Computed values

Crystal; System; Method; Remark; Result
amorphous SiO2 with 4.1 F per nm²; reaction F* + MoOCl4 → MoOFCl4* (bound by one of its O in the place of that F), 1.45 nm² cell; r²SCAN+rVV10; "not checked against measurements; one patch of a glass that a learned potential made; the slab has a lower form"; adsorbed-product state energy with respect to the isolated reactants 0.10 eV
clean (0001) facet of Ru; "reaction [C6H5O]* + Ru(tmm)(CO)3 → [C6H5O]Ru(tmm)(CO)2* + CO (Ru(tmm)(CO)3 = tricarbonyl(trimethylenemethane)ruthenium) at a full inhibitor layer of phenol (bound by phenol → C6H5O* + ½ H2; 2.5 per nm²), 1.57 nm² cell"; optB88-vdW//r²SCAN+rVV10; not checked against measurements; "apparent barrier (transition state vs. separated reactants) 1.03 eV; activation barrier relative to the adsorbed state 1.73 eV; adsorbed-product state energy with respect to the isolated reactants 0.58 eV; ΔE_rxn (separated reactants → separated products) 0.81 eV"
a-HfO₂ with a surface OH coverage of 6.7 per nm²; "trimethylgallium adsorbed on a full inhibitor layer of (dimethylamino)trimethylsilane (bound by SiMe3(NMe2) + H* → SiC3H9* + C2H7N; 2.5 per nm²), 1.19 nm² cell"; rev-vdW-DF2//r²SCAN+rVV10; "not checked against measurements; one patch of a glass that a learned potential made"; E_ads of the molecule (negative = bound) -0.41 eV
clean (100) facet of Cu; Mo(CO)6 adsorbed, 1.01 nm² cell; optB88-vdW//r²SCAN+rVV10; not checked against measurements; E_ads of the molecule (negative = bound) -0.44 eV
clean TiN(100); "reaction [C4H9S]* + AlH3(NMe3) → H* + [C4H9S]AlH2(NMe3) (AlH3(NMe3) = trihydrido(trimethylamine)aluminium) at a full inhibitor layer of butanethiol (bound by BuSH → C4H9S* + ½ H2; 5.6 per nm²), 1.78 nm² cell, gas at 10 Pa"; transition-state theory on rev-vdW-DF2//r²SCAN+rVV10; "not checked against measurements; a higher saddle may lie on the way; from a constrained structure, not a true saddle; other bonds change too; the reference layer relaxed to a lower form; the top is only an upper limit; the top may be a constrained point on the way into the layer; with estimated vibrations"; "log10(r_net / s⁻¹) per site at 150 °C, competing reactions neglected -22.0; log10(r_net / s⁻¹) per site at 250 °C, competing reactions neglected -17.8; log10(r_net / s⁻¹) per site at 350 °C, competing reactions neglected -14.9"
W(110), with half a layer of O in threefold hollows (2×1); "reaction Hf(NMe2)4 → C8H23HfN4* + H* (by C-H scission, on the surface's metal atoms; Hf(NMe2)4 = tetrakis(dimethylamido)hafnium) at a full inhibitor layer of aniline (bound by aniline → C6H6N* + ½ H2; 3.5 per nm²), 1.70 nm² cell, gas at 10 Pa"; transition-state theory on r²SCAN+rVV10; "not checked against measurements; a product has no bond to the surface, and might desorb; with estimated vibrations"; log10 kr (reverse reaction, kr in s⁻¹) at 250 °C 2.0